Computed values

formula	symmetry	system	theory	remark	result
Rh₂Si	Pnma, orthorhombic	(011)-oriented surface, outer planes as cut: Rh2/Rh2/Si2/Si2 at depths of 0.0/0.9/1.1/2.1 Å, axes: 5.5 × 3.9 × 7.4 Å	rev-vdW-DF2	not checked against measurements	surface energy 2.53 J/m²
isolated F⁰–Mn⁰ atom pair	-	lowest electronic state found, relative to the separate atoms	scalar-relativistic MP2	not checked against measurements	interaction energy (0.125 Å apart) 10963.6 eV; interaction energy (0.15 Å apart) 7950.1 eV; interaction energy (0.2 Å apart) 4526.3 eV; interaction energy (0.25 Å apart) 2805.1 eV; interaction energy (0.3 Å apart) 1867.9 eV; interaction energy (0.35 Å apart) 1309.8 eV
clean Cu(111)	-	C atom (bonded to 3 H and N; one of 2 alike) of intact adsorbed 1,3-dimethylimidazol-2-ylidene, coverage 1.14 per nm²	r2SCAN+rVV10	-	shortest bond length C-H 1.09 Å; longest bond length C-H 1.10 Å; bond length C-N 1.45 Å; height above the adsorbate-free surface's top heavy atom 2.8 Å
MgZn2-type KPb₂	-	r2SCAN structure	r2SCAN+SOC + Boltzmann transport with a constant mean free path	the same calculation in r2SCAN missed its lab check	apparent carrier density from the size of the mean Hall coefficient at 295 K 5.21 ×10²² cm⁻³; Hall mobility at 295 K per nm of mean free path 0.438 cm²/(V s)
D0a NbNi₃	-	r2SCAN structure, axes a < c < b	HSE06	-	ballistic conductance per area (across the (001) plane) 0.332 ×10¹⁵ S/m²; ballistic conductance per area (across the (100) plane) 0.591 ×10¹⁵ S/m²; ballistic conductance per area (across the (010) plane) 0.672 ×10¹⁵ S/m²; ballistic conductance per area (across the (110) plane) 0.586 ×10¹⁵ S/m²; ballistic conductance per area (across the (101) plane) 0.507 ×10¹⁵ S/m²; ballistic conductance per area (across the (011) plane) 0.534 ×10¹⁵ S/m²
SiH₂SiH₂(ads) → 2 SiH₂(ads) on TaSi₂(101̄2) with Si termination	-	-	rev-vdW-DF2	-	Si-Si distance in the transition state (breaking bond) 2.95 Å; magnitude of the transition state's imaginary frequency (rigid slab) 60 cm-1; net Bader charge on the adsorbate in the transition state -0.56 e; zero-point correction to the forward barrier 0.00 eV
4H-SiC	P63mc	Al on Si's site next to interstitial C, 4H polytype, charge 0, spin 1/2, on the quasi-cubic site of Si, about Cs symmetry, nucleus: C with 1 C at 1.28 Å, 2 Si at 1.80 to 1.98 Å and 1 Al at 2.17 Å, part of the defect and with the most spin, mean of 2 alike	r2SCAN on HSE06 geometries	in a test radical the isotropic part was over 25% off the all-electron value	isotropic ¹³C hyperfine coupling a 100 MHz; axial ¹³C hyperfine coupling b (A∥ = a + 2b) 28.7 MHz
alpha-alumina	-	defect pair of a carbon dopant on an aluminum site and a carbon dopant on an aluminum site (CAl–CAl), in its lowest form at each charge	HSEsol	not checked against measurements	transition level above valence band (+4/+3) 0.02 eV; pressure coefficient of the transition level's height above the valence band (+4/+3) -17 meV/GPa; pressure coefficient of the transition level's depth below the conduction band (+4/+3) 67 meV/GPa